Relaxed structures from a DFT study of the reaction AlMe2(OiPr) → AlMe(OiPr)* + Me* (dissociative adsorption) on bare monoclinic HfO2(-111)

They can include metastable forms, forms that only their symmetry keeps from distorting, and reference structures, such as a clean host or a free molecule. Many lattices were held, and may come from another functional. Learned potentials proposed many of the starting structures, and made any amorphous part.

A slab (1 Al, 5 C, 13 H, 36 Hf and 73 O atoms), relaxed in r2SCAN+rVV10 with the first 36 atoms held:
128
Lattice="11.8704 0 0 -4.9449 11.0328 0 0 0 27.5" pbc="T T F"
O 7.925 3.174 6
O 2.319 6.852 6
O -3.286 10.529 6
O 10.59 0.415 6.448
O 4.985 4.093 6.448
O -0.62 7.771 6.448
O 4.385 0.5 6.553
O -1.22 4.177 6.553
O 5.045 7.855 6.553
O 8.164 0.628 6.949
Hf 9.442 2.306 6.904
O 2.559 4.306 6.949
Hf 3.837 5.984 6.904
O -3.046 7.983 6.949
Hf -1.768 9.662 6.904
O 1.771 1.988 7.136
O 8.036 5.665 7.136
O 2.431 9.343 7.136
Hf 3.791 2.556 7.16
Hf -1.815 6.234 7.16
Hf 4.451 9.911 7.16
Hf 6.25 0.095 7.445
Hf 0.579 0.316 7.425
Hf 0.645 3.773 7.445
Hf 6.844 3.994 7.425
Hf 6.91 7.45 7.445
Hf 1.239 7.671 7.425
O 5.826 2.099 7.943
O 0.221 5.776 7.943
O 6.486 9.454 7.943
O -0.571 2.208 8.154
O 5.695 5.886 8.154
O 0.089 9.564 8.154
O 8.513 3.061 8.492
O 2.908 6.738 8.492
O -2.697 10.416 8.492
O 3.728 2.87 9.127
O -1.873 6.547 9.133
O 4.391 10.231 9.126
O 6.618 0.173 9.498
O 1.03 3.871 9.504
O 7.292 7.524 9.5
O 0.232 0.255 9.735
O 6.489 3.934 9.708
O 0.886 7.615 9.722
Hf 5.493 2.015 10.036
Hf -0.123 5.705 10.031
Hf 6.137 9.385 10.033
O -1.388 4.103 10.223
O 4.898 7.769 10.246
O 4.221 0.416 10.282
Hf -0.273 2.241 10.263
Hf 5.985 5.894 10.256
Hf 0.35 9.588 10.305
Hf 8.53 3.503 10.504
O 4.024 5.368 10.549
Hf 2.943 7.212 10.477
O -1.608 9.011 10.523
Hf -2.676 10.868 10.515
O 9.657 1.671 10.551
Hf 8.363 0.112 10.724
Hf 2.766 3.761 10.736
Hf -2.851 7.417 10.742
O 1.782 1.821 11.041
O 8.03 5.481 11.032
O 2.426 9.192 11.009
O 7.221 1.925 11.267
O 1.637 5.651 11.287
O -4.009 9.259 11.299
O 4.53 2.961 11.589
O -1.091 6.58 11.637
O 5.159 10.254 11.619
O -0.217 2.728 12.252
O 5.98 6.189 12.311
O 0.313 9.807 12.34
O 8.777 3.533 12.653
O 3.261 7.363 12.708
O -2.429 10.879 12.68
O 2.427 3.7 12.803
O -3.258 7.284 12.805
O 3.05 11.022 12.773
Hf 2.023 9.102 13.189
Hf 1.391 1.761 13.332
Hf 7.735 5.351 13.31
Hf 2.007 5.695 13.338
Hf -3.66 9.295 13.35
Hf 7.572 1.934 13.463
O 5.571 1.391 13.588
Hf 4.461 3.188 13.561
Hf -1.142 6.891 13.606
Hf 5.109 10.616 13.59
O 0.21 0.055 13.675
O 0.895 7.449 13.727
Hf -1.17 3.461 13.831
O 6.481 3.712 13.753
O 0.122 5.132 13.796
O 6.187 8.769 13.804
Hf 5.158 6.961 13.894
O 9.652 1.57 14.022
Hf -0.683 10.866 14.033
O -1.793 8.82 14.148
O 3.863 5.271 14.242
O 3.219 1.751 14.274
O -2.303 5.326 14.313
O 3.689 9.502 14.694
O 0.325 2.591 14.765
O 6.685 6.199 14.792
O 1.119 10.01 14.776
O 7.55 1.132 15.524
H 8.241 3.052 15.806
Al 2.492 10.367 15.811
C -1.229 10.796 16.208
C 7.954 2.181 16.433
H -2.305 10.951 16.383
H 9.998 1.494 16.613
H 5.934 2.92 16.633
H 4.217 0.591 16.735
H -0.938 9.859 16.696
C 9.163 1.784 17.256
C 6.764 2.603 17.271
C 2.537 9.733 17.646
H 2.08 8.736 17.688
H 8.915 0.956 17.924
H 6.426 1.769 17.891
H 9.487 2.627 17.874
H 7.03 3.44 17.921
H 3.548 9.632 18.053
H 1.966 10.361 18.338

A slab (1 Al, 5 C, 13 H, 36 Hf and 73 O atoms), relaxed in r2SCAN+rVV10 with the first 36 atoms held:
128
Lattice="11.8704 0 0 -4.9449 11.0328 0 0 0 27.5" pbc="T T F"
O 7.925 3.174 6
O 2.319 6.852 6
O -3.286 10.529 6
O 10.59 0.415 6.448
O 4.985 4.093 6.448
O -0.62 7.771 6.448
O 4.385 0.5 6.553
O -1.22 4.177 6.553
O 5.045 7.855 6.553
O 8.164 0.628 6.949
Hf 9.442 2.306 6.904
O 2.559 4.306 6.949
Hf 3.837 5.984 6.904
O -3.046 7.983 6.949
Hf -1.768 9.662 6.904
O 1.771 1.988 7.136
O 8.036 5.665 7.136
O 2.431 9.343 7.136
Hf 3.791 2.556 7.16
Hf -1.815 6.234 7.16
Hf 4.451 9.911 7.16
Hf 6.25 0.095 7.445
Hf 0.579 0.316 7.425
Hf 0.645 3.773 7.445
Hf 6.844 3.994 7.425
Hf 6.91 7.45 7.445
Hf 1.239 7.671 7.425
O 5.826 2.099 7.943
O 0.221 5.776 7.943
O 6.486 9.454 7.943
O -0.571 2.208 8.154
O 5.695 5.886 8.154
O 0.089 9.564 8.154
O 8.513 3.061 8.492
O 2.908 6.738 8.492
O -2.697 10.416 8.492
O 3.726 2.882 9.141
O -1.859 6.565 9.128
O 4.393 10.229 9.129
O 6.627 0.183 9.498
O 1.036 3.856 9.505
O 7.291 7.537 9.501
O 0.227 0.259 9.725
O 6.496 3.946 9.734
O 0.888 7.609 9.734
Hf -0.11 5.695 10.029
Hf 6.148 9.377 10.029
Hf 5.468 2.041 10.053
O 4.215 0.43 10.225
O -1.384 4.105 10.211
Hf -0.282 2.24 10.266
Hf 5.967 5.921 10.317
O 4.885 7.78 10.251
Hf 0.379 9.595 10.264
Hf 8.537 3.522 10.47
O 4.016 5.357 10.548
Hf 2.935 7.208 10.504
O -1.573 9.027 10.549
Hf -2.675 10.885 10.498
O 9.634 1.673 10.552
Hf 8.365 0.076 10.726
Hf -2.829 7.441 10.719
Hf 2.793 3.739 10.78
O 8.068 5.516 11.007
O 2.418 9.196 11.028
O 1.745 1.827 11.053
O 7.221 1.927 11.268
O 1.624 5.587 11.29
O -3.993 9.263 11.276
O -1.082 6.574 11.637
O 5.182 10.26 11.628
O 4.535 2.93 11.67
O -0.307 2.665 12.286
O 6.005 6.223 12.336
O 0.367 10 12.277
O 8.738 3.586 12.607
O -2.418 10.901 12.612
O 3.193 7.288 12.652
O 8.009 0.001 12.799
O -3.191 7.328 12.818
O 2.374 3.616 12.87
Hf 7.733 5.443 13.203
Hf 1.372 1.739 13.329
Hf 7.588 1.969 13.322
Hf 1.995 5.674 13.32
Hf 2.047 9.134 13.327
Hf -3.628 9.328 13.331
Hf -1.132 6.888 13.61
Hf 5.113 10.579 13.594
O 0.205 0.067 13.67
O 5.647 1.447 13.698
O 0.871 7.447 13.676
Hf 4.363 3.169 13.756
O 0.079 5.121 13.818
O 6.345 8.761 13.842
Hf -1.202 3.457 13.873
Hf -0.555 10.801 13.854
O 6.608 3.746 14.009
O 3.881 5.242 14.02
Hf 4.948 7.194 14.027
O 9.452 1.589 14.193
O -1.759 8.927 14.212
O -2.335 5.349 14.293
O 3.901 9.115 14.27
O 3.201 1.598 14.355
O 0.292 2.573 14.775
O 6.623 6.099 14.843
O 0.973 9.974 14.766
Al 6.376 4.538 15.673
H 2.134 3.627 15.899
O 4.872 3.558 15.857
C 4.357 7.151 16.209
H 3.286 7.338 16.383
H 8.707 4.521 16.682
H 4.882 7.996 16.679
C 2.655 3.937 16.81
H 2.788 5.022 16.817
H 4.62 6.257 16.788
H 3.83 2.15 16.898
C 3.992 3.234 16.964
C 7.726 4.175 17.029
H 7.814 3.116 17.294
H 2 3.662 17.641
H 7.525 4.717 17.96
C 4.656 3.556 18.286
H 5.601 3.024 18.401
H 4.842 4.631 18.382
H 3.995 3.262 19.105

A slab (1 Al, 5 C, 13 H, 36 Hf and 73 O atoms), relaxed in r2SCAN+rVV10 with the first 36 atoms held:
128
Lattice="11.8704 0 0 -4.9449 11.0328 0 0 0 27.5" pbc="T T F"
O 7.924 3.174 6
O 2.319 6.852 6
O -3.286 10.529 6
O 10.59 0.416 6.448
O 4.985 4.093 6.448
O -0.62 7.771 6.448
O 4.385 0.5 6.553
O -1.22 4.177 6.553
O 5.045 7.855 6.553
O 8.164 0.628 6.949
Hf 9.442 2.306 6.904
O 2.559 4.306 6.949
Hf 3.837 5.984 6.904
O -3.046 7.983 6.949
Hf -1.768 9.662 6.904
O 1.771 1.988 7.136
O 8.036 5.665 7.136
O 2.431 9.343 7.136
Hf 3.79 2.556 7.16
Hf -1.815 6.234 7.16
Hf 4.451 9.911 7.16
Hf 6.25 0.095 7.445
Hf 0.579 0.316 7.425
Hf 0.645 3.773 7.445
Hf 6.844 3.994 7.425
Hf 6.91 7.45 7.445
Hf 1.239 7.671 7.425
O 5.826 2.098 7.943
O 0.221 5.776 7.943
O 6.486 9.454 7.943
O -0.571 2.208 8.154
O 5.695 5.886 8.154
O 0.09 9.564 8.154
O 8.513 3.06 8.492
O 2.908 6.738 8.492
O -2.697 10.416 8.492
O 3.723 2.871 9.125
O -1.859 6.56 9.134
O 4.381 10.214 9.128
O 6.618 0.159 9.495
O 1.033 3.877 9.506
O 7.29 7.533 9.506
O 0.224 0.251 9.728
O 6.491 3.944 9.722
O 0.894 7.613 9.717
Hf 5.495 2.023 10.033
Hf -0.119 5.704 10.036
Hf 6.132 9.379 10.036
O -1.378 4.104 10.222
O 4.224 0.415 10.279
Hf -0.273 2.242 10.264
Hf 5.985 5.905 10.316
O 4.891 7.771 10.261
Hf 0.358 9.579 10.263
O 9.66 1.67 10.545
Hf 8.531 3.512 10.496
Hf 2.952 7.203 10.491
O -1.595 9.017 10.531
Hf -2.685 10.871 10.497
O 4.012 5.365 10.55
Hf 8.366 0.119 10.715
Hf 2.762 3.758 10.742
Hf -2.848 7.423 10.741
O 1.768 1.814 11.03
O 8.074 5.496 11.014
O 2.402 9.177 11.053
O 7.229 1.936 11.236
O 1.644 5.65 11.319
O -4.019 9.258 11.302
O 4.51 2.948 11.579
O -1.073 6.589 11.643
O 5.153 10.257 11.626
O -0.232 2.718 12.263
O 5.996 6.151 12.33
O 0.326 9.852 12.322
O 8.786 3.533 12.643
O -2.434 10.863 12.628
O 7.977 0.009 12.743
O 2.392 3.64 12.813
O -3.209 7.323 12.822
O 3.277 7.383 12.77
Hf 2.073 9.098 13.229
Hf 1.388 1.765 13.341
Hf 7.704 5.36 13.274
Hf 7.583 1.954 13.442
Hf 2.05 5.693 13.359
Hf -3.698 9.297 13.356
O 5.579 1.339 13.468
Hf 4.452 3.146 13.553
Hf -1.129 6.895 13.61
Hf 5.095 10.634 13.598
O 0.205 0.067 13.659
O 6.474 3.687 13.713
O 0.894 7.478 13.707
Hf -1.172 3.475 13.839
O 0.143 5.152 13.815
Hf -0.639 10.807 13.803
O 6.164 8.792 13.876
O 9.63 1.575 14.051
O 3.928 5.122 14.091
Hf 5.148 6.953 14.152
O -1.805 8.932 14.24
O 3.246 1.618 14.328
O -2.276 5.337 14.27
O 3.569 9.69 14.703
O 0.334 2.596 14.77
O 6.79 6.179 14.822
O 0.966 10.019 14.839
O 7.397 1.271 15.539
Al 2.376 10.496 15.816
H 8.368 3.868 15.856
H 2.91 7.197 16.049
H 5.892 3.615 16.064
C 4.009 7.108 16.11
H 9.458 2.629 16.572
H 5.188 2.095 16.719
C 7.354 2.146 16.703
C 8.496 3.142 16.667
H 4.204 6.192 16.684
H 4.336 7.959 16.723
C 5.998 2.825 16.816
H 7.491 1.497 17.574
H 8.51 3.728 17.59
C 2.406 10.032 17.701
H 5.901 3.304 17.794
H 2.283 8.95 17.816
H 3.348 10.29 18.198
H 1.601 10.511 18.27
